DFT results

According to DFT (LDA), Pb2Ge3 (space group R3m) (on the lattice of Sn2Ge3) has a density of states within about 0.2 eV of the Fermi level of 0.139 states/eV per atom.
According to DFT (LDA), intermetallic Hf3TiRh2 (space group P4/mmm) has a density of states within about 0.2 eV of the Fermi level of 0.873 states/eV per atom.
At the PBEsol+SOC level, Ti2W3C2N3 (space group P3m1) shows a density of states within about 0.2 eV of the Fermi level of 0.457 states/eV per atom, a largest spin moment on one atom of 0.249 μB and a largest orbital moment on one atom, in size of 0.003 μB.
According to WC, intermetallic WInAl2 (space group I4/mmm) has a density of states within about 0.2 eV of the Fermi level of 0.751 states/eV per atom and a mean Fermi velocity of 2.644 10⁵ m/s.
At the r²SCAN+rVV10 level, La2ZnGa (space group Pmm2) shows a density of states within about 0.2 eV of the Fermi level of 0.716 states/eV per atom and a mean Fermi velocity of 2.969 10⁵ m/s.
At the DFT (r2SCAN) level, Ag2In2Se3S (space group Pm) (-1% uniaxial strain along [010]) shows a density of states within about 0.2 eV of the Fermi level of 0.041 states/eV per atom, an energy relative to the unstrained cell of 0.326 meV/atom and a uniaxial stress, positive in tension of -0.372 GPa.
According to r²SCAN+rVV10, RuGe2 (ruthenium germanide) (space group Pnnm) (keeping the PtGe2 lattice) has a density of states within about 0.2 eV of the Fermi level of 0.083 states/eV per atom.
At the DFT-PBEsol level, intermetallic FeRh3Al2 (space group P4/mmm) (-3% strain applied along the [100] axis) shows a density of states within about 0.2 eV of the Fermi level of 0.489 states/eV per atom, a spin polarisation near the Fermi level of -60.69 %, a largest spin moment on one atom of 3.143 μB, an energy relative to the unstrained cell of 8.581 meV/atom and a uniaxial stress, positive in tension of -7.479 GPa.
According to DFT-PBEsol, intermetallic TiNbZn2 (space group P4/mmm) (+1% strain applied along the [100] axis) has a density of states within about 0.2 eV of the Fermi level of 0.672 states/eV per atom, a mean Fermi velocity of 3.812 10⁵ m/s, an energy relative to the unstrained cell of 0.592 meV/atom and a uniaxial stress, positive in tension of 1.285 GPa.
According to SCAN, intermetallic BaHfBi2 (space group R-3m) has a density of states within about 0.2 eV of the Fermi level of 0.217 states/eV per atom and a mean Fermi velocity of 5.770 10⁵ m/s.
According to r²SCAN+rVV10, Ta5Pt (space group Cmmm) has a density of states within about 0.2 eV of the Fermi level of 0.637 states/eV per atom.
At the DFT (r2SCAN) level, Y3AlN (yttrium aluminum nitride) (space group Pm-3m) (+1.6% (111) biaxial strain) shows a density of states within about 0.2 eV of the Fermi level of 0.411 states/eV per atom, a Drude plasma energy (mean over directions) of 3.176 eV, a Drude plasma energy (in the basal plane) of 3.169 eV, a Drude plasma energy (along c) of 3.192 eV, a resistivity times mean free path, ρλ (mean over directions) of 22.37 10⁻¹⁶ Ω m² and a resistivity times mean free path, ρλ (in the basal plane) of 22.39 10⁻¹⁶ Ω m².
At the hybrid DFT (HSE06) level, Cu7Si (copper silicide) (space group Fm-3m) (-0.5% strain applied along the [110] axis) shows a density of states within about 0.2 eV of the Fermi level of 0.224 states/eV per atom, an energy relative to the unstrained cell of 0.160 meV/atom and a uniaxial stress, positive in tension of -0.821 GPa.
According to hybrid DFT (HSE06), Ga3AlAs2Bi2 (space group P3m1) (keeping the Ga3AlAs2Sb2 lattice) has a density of states within about 0.2 eV of the Fermi level of 0.032 states/eV per atom.
At the PBEsol+SOC level, intermetallic RuTiAl (space group I4mm) shows a density of states within about 0.2 eV of the Fermi level of 0.928 states/eV per atom, a largest spin moment on one atom of 0.447 μB and a largest orbital moment on one atom, in size of 0.004 μB.
According to OFR2, RuSi2 (ruthenium silicide) (space group Fm-3m) has a density of states within about 0.2 eV of the Fermi level of 0.738 states/eV per atom and a mean Fermi velocity of 5.664 10⁵ m/s.
At the DFT (LDA) level, intermetallic Ca2CdIn (space group P4/mmm) shows a density of states within about 0.2 eV of the Fermi level of 0.571 states/eV per atom and a mean Fermi velocity of 5.755 10⁵ m/s.
According to TASK, GaB2NSb2 (space group P3m1) has a density of states within about 0.2 eV of the Fermi level of 0.063 states/eV per atom.
At the DFT-PBEsol level, Ag4TeSe5 (space group I4/m) shows a density of states within about 0.2 eV of the Fermi level of 0.449 states/eV per atom, a shear modulus (Hill average) of 25.09 GPa, a Young's modulus (Hill average) of 68.18 GPa, an elastic constant C11 of 129.2 GPa, an elastic constant C12 of 55.70 GPa and an elastic constant C13 of 49.45 GPa.
According to hybrid DFT (HSE06), MoP (molybdenum phosphide) (space group P-6m2) (+0.5% (0001) biaxial strain) has a density of states within about 0.2 eV of the Fermi level of 0.298 states/eV per atom, a mean Fermi velocity of 7.687 10⁵ m/s, an energy relative to the unstrained cell of 1.033 meV/atom and a mean in-plane stress, positive in tension of 2.221 GPa.
At the OFR2 level, intermetallic Ti2TaAl3 (space group Cmmm) shows a density of states within about 0.2 eV of the Fermi level of 0.634 states/eV per atom.
According to vdW-DF3-opt1, SnSe3 (space group P4/mmm) (remark: doubtful) has a density of states within about 0.2 eV of the Fermi level of 0.538 states/eV per atom and a mean Fermi velocity of 9.008 10⁵ m/s.
At the DFT-PBEsol level, intermetallic MoAu4 (space group R-3m) shows a density of states within about 0.2 eV of the Fermi level of 0.566 states/eV per atom.
According to hybrid DFT (HSE06), Zr3C2N (space group P-3m1) has a density of states within about 0.2 eV of the Fermi level of 0.141 states/eV per atom.
At the DFT-PBEsol level, intermetallic RuCuAl2 (space group Cmmm) shows a density of states within about 0.2 eV of the Fermi level of 0.366 states/eV per atom, a shear modulus (Hill average) of 88.89 GPa, a Young's modulus (Hill average) of 228.0 GPa, a Poisson's ratio (Hill average) of 0.282, a longitudinal speed of sound in a polycrystal of 6.480 km/s and a transverse speed of sound in a polycrystal of 3.568 km/s.
At the AM05 level, CsTcF6 (cesium technetium fluoride) (space group Fm-3m) shows a density of states within about 0.2 eV of the Fermi level of 2.094 states/eV per atom, a shear modulus (Hill average) of 2.45 GPa, a Young's modulus (Hill average) of 6.77 GPa, an elastic constant C11 of 23.60 GPa, an elastic constant C12 of 2.70 GPa and an elastic constant C44 of 0.32 GPa.
At the DFT (LDA) level, SrAuSn2Si (strontium gold tin silicide) (space group I4mm) shows a density of states within about 0.2 eV of the Fermi level of 0.262 states/eV per atom.
According to vdW-DF-cx, TiTa2VC3 (titanium tantalum vanadium carbide) (space group R3m) has a density of states within about 0.2 eV of the Fermi level of 0.625 states/eV per atom.
At the DFT-PBEsol level, intermetallic LuMo5 (space group P4/mmm) (-1% strain applied along the [100] axis) shows a density of states within about 0.2 eV of the Fermi level of 0.741 states/eV per atom, an energy relative to the unstrained cell of 1.613 meV/atom and a uniaxial stress, positive in tension of -3.039 GPa.
At the HISS level, intermetallic Cu2Al5 (space group C2/m) shows a density of states within about 0.2 eV of the Fermi level of 0.272 states/eV per atom.
At the mBEEF level, intermetallic TiRh4 (space group I4/m) shows a density of states within about 0.2 eV of the Fermi level of 0.681 states/eV per atom.
At the DFT-PBEsol level, intermetallic LaAu2ZnGa (space group I-4m2) (keeping the SrAu2ZnGa lattice) shows a density of states within about 0.2 eV of the Fermi level of 0.644 states/eV per atom, a Drude plasma energy (mean over directions) of 5.129 eV, a Drude plasma energy (in the basal plane) of 5.568 eV, a Drude plasma energy (along c) of 4.112 eV, a resistivity times mean free path, ρλ (mean over directions) of 11.47 10⁻¹⁶ Ω m² and a resistivity times mean free path, ρλ (in the basal plane) of 9.474 10⁻¹⁶ Ω m².